Crystal  Case  Theory  Remark  Result
F- and NH-containing amorphous Si3N4 after atomic rearrangement  one impact of a neutral 50 eV Ar atom, incident at 75° from the normal, on a line that passes 1.95 Å from F 0.4 Å below the top and 1.99 Å from H 0.7 Å above the top, slab at 0 K  r2SCAN molecular dynamics  one trajectory, not a mean; a learned potential made the glass  greatest depth of the Ar (below the host's highest atom, negative above it) -0.78 Å; closest approach of the projectile to any F atom 1.64 Å; closest approach of the projectile to any H atom 1.93 Å; closest approach of the projectile to any N atom 2.77 Å; closest approach of the projectile to any Si atom 3.06 Å; greatest recoil energy of any of the slab's Si atoms 3.44 eV
isolated graphene monolayer  one impact of a neutral 25 eV Ar atom, incident along the normal, aimed at a point 0.1 Å from the highest C atom, on a line that passes 0.10 Å from C at the top and 1.36 Å from C at the top, slab at 0 K  r2SCAN molecular dynamics  one trajectory, not a mean  greatest depth of the Ar (below the host's highest atom, negative above it) -0.75 Å; closest approach of the projectile to any C atom 1.52 Å; greatest recoil energy of any of the slab's C atoms 2.92 eV